[r2SCAN+U] triclinic CrO3Ti (P-1, #2): rigidity modulus = 97 GPa, modulus of elasticity in tension = 252 GPa
[r2SCAN+D4] tetragonal AsO5V (P4/n, #85): rigidity modulus = 44 GPa, modulus of elasticity in tension = 101 GPa
[r2SCAN] Si2BP (I-42d): rigidity modulus = 106 GPa, modulus of elasticity in tension = 249 GPa
[r2SCAN+U] Mo32O47 (C2): rigidity modulus = 59 GPa, modulus of elasticity in tension = 161 GPa
[r2SCAN+D4] triclinic As3HO8 (P1, #1): rigidity modulus = 27 GPa, modulus of elasticity in tension = 63 GPa
[r2SCAN] orthorhombic Al2MgN6Ta2W (Cmcm, #63): rigidity modulus = 239 GPa, modulus of elasticity in tension = 570 GPa
[PBEsol] hexagonal Ca2Ge3Y3 (P6_3/mcm, #193): rigidity modulus = 46 GPa, modulus of elasticity in tension = 110 GPa
[r2SCAN] rhombohedral NiTe2Zr2 (R-3m, #166): rigidity modulus = 18 GPa, modulus of elasticity in tension = 46 GPa
[r2SCAN] CaYSc2Si2S2 (Pmmn): rigidity modulus = 62 GPa, modulus of elasticity in tension = 151 GPa
[r2SCAN] orthorhombic Al3FeMnSi (Amm2, #38): rigidity modulus = 137 GPa, modulus of elasticity in tension = 317 GPa
[r2SCAN+rVV10] triclinic As6Bi17GdSTe17 (P1, #1): rigidity modulus = 18 GPa, modulus of elasticity in tension = 45 GPa
[r2SCAN+rVV10] Rb4NaVWO4F8 (P21/m): rigidity modulus = 22 GPa, modulus of elasticity in tension = 56 GPa
[r2SCAN+rVV10] orthorhombic CdSe3Th (Cmcm, #63): rigidity modulus = 29 GPa, modulus of elasticity in tension = 76 GPa
[r2SCAN+rVV10] orthorhombic CdGa2Se4 (C222_1, #20): rigidity modulus = 14 GPa, modulus of elasticity in tension = 38 GPa
[r2SCAN] monoclinic AgNb3O8 (C2/c, #15): rigidity modulus = 45 GPa, modulus of elasticity in tension = 121 GPa
[PBEsol] Ta4AuC2 (P63/mmc): rigidity modulus = 110 GPa, modulus of elasticity in tension = 289 GPa